amorphous Si3N4 with 4.3 NH2 and 4.3 NH per nm², reaction [C2H3O2]* + MoOF4 → F* + [C2H3O2]MoOF3 at a full inhibitor layer of acetic acid (bound by AcOH + NH2* → C2H3O2* + NH3; 4.3 per nm²), less one molecule per cell,, 1.16 nm² cell by HSE06-D3(BJ)//r2SCAN+rVV10 (remark: not checked against measurements; from a constrained structure, not a true saddle; its edge-sharing tetrahedra may be unusually reactive; one patch of a glass that a learned potential made; the slab has a lower form) -> transition-state energy (relative to the separated reactants) 0.76 eV, activation barrier (from the adsorbed state) 1.95 eV
TiN (100), bare, reaction [C5H4N]* + RuCp2 → C5H5* + [C5H4N]Ru(C5H5)* (RuCp2 = bis(cyclopentadienyl)ruthenium) at a full inhibitor layer of pyridine (bound by pyridine → C5H4N* + ½ H2; 4.5 per nm²), 1.78 nm² periodic slab model by r2SCAN+rVV10 (remark: not checked against measurements; from a constrained structure, not a true saddle) -> transition-state energy (relative to the separated reactants) 5.60 eV, activation barrier (from the adsorbed state) 6.23 eV
amorphous TiO2 with 4.1 OH per nm², reaction O-H* + Ru(EtCp)2 → O-Ru(EtCp)* + EtCpH (Ru(EtCp)2 = bis(ethylcyclopentadienyl)ruthenium) at a full inhibitor layer of aniline (bound by aniline + OH* → C6H6N* + H2O; 2.7 per nm²), 1.46 nm² cell by rev-vdW-DF2//r2SCAN+rVV10 (remark: not checked against measurements; one patch of a glass that a learned potential made) -> transition-state energy (relative to the separated reactants) 1.56 eV, activation barrier (from the adsorbed state) 2.58 eV, shift of the transition-state energy by the inhibitor (inhibited less uninhibited surface, each at its best site) 1.11 eV, reaction energy (from the separated reactants to the adsorbed products) 0.59 eV, reaction energy (from the separated reactants to the separated products) 1.78 eV
clean (110) facet of W, reaction Hf(OiPr)4 → Hf(OiPr)3* + OiPr* (Hf(OiPr)4 = tetraisopropoxohafnium) at a full inhibitor layer of aniline (bound by aniline → C6H6N* + ½ H2; 2.0 per nm²), less one molecule per cell,, 1.48 nm² periodic slab model by rev-vdW-DF2//r2SCAN+rVV10 (remark: not checked against measurements; an unconfirmed saddle) -> transition-state energy (relative to the separated reactants) -2.13 eV, activation barrier (from the adsorbed state) 0.64 eV, shift of the transition-state energy by the inhibitor (inhibited less uninhibited surface, each at its best site) 0.77 eV
OH-terminated amorphous HfO2 (6.7 OH nm⁻²), reaction O-H* + HfCp(NMe2)3 → O-Hf(C5H5)(NMe2)2* + HNMe2 (HfCp(NMe2)3 = (cyclopentadienyl)tris(dimethylamido)hafnium) at a full inhibitor layer of butanoic acid (bound by nPrCOOH + OH* → C4H7O2* + H2O; 5.0 per nm²), 1.19 nm² periodic slab model by HSE06-D3(BJ)//r2SCAN+rVV10 (remark: not checked against measurements; from a constrained structure, not a true saddle; one patch of a glass that a learned potential made) -> transition-state energy (relative to the separated reactants) 8.19 eV, activation barrier (from the adsorbed state) 8.96 eV, shift of the transition-state energy by the inhibitor (inhibited less uninhibited surface, each at its best site) 9.94 eV
bare Ru(0001), reaction [C6H6N]* + Ru(cymene)(chd) → [C6H6N]Ru(cymene)* + chd (Ru(cymene)(chd) = (1,3-cyclohexadiene)(p-cymene)ruthenium) at a full inhibitor layer of aniline (bound by aniline → C6H6N* + ½ H2; 1.9 per nm²), less one molecule per cell,, 1.57 nm² cell by r2SCAN+rVV10 (remark: not checked against measurements; from a constrained structure, not a true saddle) -> transition-state energy (relative to the separated reactants) -0.76 eV
clean (110) facet of Mo, reaction MoO2(acac)2 → C10H13MoO6* + H* (by C-H scission; MoO2(acac)2 = bis(acetylacetonato)dioxomolybdenum) at a full inhibitor layer of acetic acid (bound by AcOH → C2H3O* + O* + ½ H2; 3.9 per nm²), less one molecule per cell,, 1.54 nm² periodic slab model by r2SCAN+rVV10 (remark: not checked against measurements) -> transition-state energy (relative to the separated reactants) -2.59 eV, activation barrier (from the adsorbed state) 1.17 eV, shift of the transition-state energy by the inhibitor (inhibited less uninhibited surface, each at its best site) 3.94 eV
OH-terminated amorphous Al2O3 (7.2 OH nm⁻²), reaction Mo(CO)6 → Mo(CO)5* + CO at a full inhibitor layer of 1,2,4-triazole (bound by triazole + OH* → C2H2N3* + H2O; 2.7 per nm²), less one molecule per cell,, 1.11 nm² periodic slab model by optB88-vdW//r2SCAN+rVV10 (remark: not checked against measurements; one patch of a glass that a learned potential made; the slab has a lower form) -> transition-state energy (relative to the separated reactants) 0.44 eV, activation barrier (from the adsorbed state) 1.20 eV, reaction energy (from the separated reactants to the adsorbed products) -0.12 eV, reaction energy (from the separated reactants to the separated products) 0.23 eV
organosilicate glass (SiCOH) with two methyl groups to three Si (modelled as Si27C18O45H54), reaction Si-O + H2 → Si-H + H-O of one molecule with one Si-O bond, at one 1.63 Å bond picked for a low transition state, with the attacked Si bonded to 3 O and 1 C, and the leaving O to 2 Si at an angle of 134° to the bond by r2SCAN+rVV10 (remark: barely checked against measurements; the glass is a bond-switching model; probably about 0.2 eV too low, to judge by coupled cluster on molecules) -> transition-state energy (relative to the free gas and the empty glass) 2.42 eV, activation barrier (from the molecule's lowest state beside the bond) 2.36 eV
OH-terminated amorphous SiO2 (4.1 OH nm⁻²), reaction O-H* + Hf(NMe2)4 → O-Hf(NMe2)3* + HNMe2 (Hf(NMe2)4 = tetrakis(dimethylamido)hafnium) at a full inhibitor layer of CF3COOH (bound by CF3COOH + OH* → C2O2F3* + H2O; 3.4 per nm²), less one molecule per cell,, 1.45 nm² periodic slab model by optB88-vdW//r2SCAN+rVV10 (remark: not checked against measurements; from a constrained structure, not a true saddle; one patch of a glass that a learned potential made; the slab has a lower form) -> transition-state energy (relative to the separated reactants) -0.59 eV, activation barrier (from the adsorbed state) 0.41 eV
hydroxylated m-ZrO2(-111), bridging OH coverage 4.5 nm⁻², reaction O-H* + Zr(NMe2)4 → O-Zr(NMe2)3* + HNMe2 (Zr(NMe2)4 = tetrakis(dimethylamido)zirconium), 1.33 nm² periodic slab model by ωB97M-V//r2SCAN+rVV10 (remark: r2SCAN+rVV10 missed its lab check on barriers; a lower path may exist) -> transition-state energy (relative to the separated reactants) -2.71 eV
clean (111) facet of Cu, reaction Zr(NMe2)4 → C8H23N4Zr* + H* (by C-H scission; Zr(NMe2)4 = tetrakis(dimethylamido)zirconium) at a full inhibitor layer of acetic acid (bound by AcOH → C2H3O2* + ½ H2; 6.7 per nm²), less one molecule per cell,, 1.48 nm² periodic slab model by optB88-vdW//r2SCAN+rVV10 (remark: not checked against measurements; an unconfirmed saddle; the inhibitors move aside, over an unknown barrier) -> transition-state energy (relative to the separated reactants) -0.51 eV, activation barrier (from the adsorbed state) 0.48 eV, shift of the transition-state energy by the inhibitor (inhibited less uninhibited surface, each at its best site) 0.35 eV
wurtzite CoO(0001) with 5.7 bridging OH per nm² (a model of cobalt's native oxide), reaction [C6H5N]H* + Hf(NMe2)4 → [C6H5N]Hf(NMe2)3* + HNMe2 (Hf(NMe2)4 = tetrakis(dimethylamido)hafnium) at a full inhibitor layer of aniline (bound by aniline + OH* → C6H6N* + H2O; 3.6 per nm²), 1.40 nm² cell by rev-vdW-DF2//r2SCAN+rVV10 (remark: not checked against measurements; this method nearly closes the oxide's gap) -> transition-state energy (relative to the separated reactants) 1.77 eV, activation barrier (from the adsorbed state) 2.42 eV, reaction energy (from the separated reactants to the adsorbed products) 1.77 eV, reaction energy (from the separated reactants to the separated products) 1.32 eV
Cu2O(100) slab with 5.6 bridge-bonded OH per nm² (native Cu oxide model), reaction [C4H9S]* + Ru(EtCp)2 → EtCp* + [C4H9S]Ru(EtCp) (Ru(EtCp)2 = bis(ethylcyclopentadienyl)ruthenium) at a full inhibitor layer of butanethiol (bound by BuSH + OH* → C4H9S* + H2O; 5.6 per nm²), less one molecule per cell,, 1.43 nm² periodic slab model by rev-vdW-DF2//r2SCAN+rVV10 (remark: not checked against measurements; a structure isn't fully relaxed; a surface atom is drawn up, over an unknown barrier; from a constrained structure, not a true saddle) -> transition-state energy (relative to the separated reactants) 4.55 eV, activation barrier (from the adsorbed state) 5.16 eV
Si32P4O74 model of phosphosilicate glass with one phosphorus atom per eight silicon atoms, reaction Si-O + NH3 → Si-NH2 + H-O of one molecule with one Si-O bond, site selected as typical, Si–O distance 1.62 Å, first shell of 4 O for the attacked Si and 2 Si for the leaving O, Si–O–Si = 131° by r2SCAN on r2SCAN+rVV10 geometries (remark: barely checked against measurements; the glass is a bond-switching model; probably about 0.2 eV too low, to judge by coupled cluster on molecules) -> transition-state energy (relative to the free gas and the empty glass) 1.86 eV, activation barrier (from the molecule's lowest state beside the bond) 1.89 eV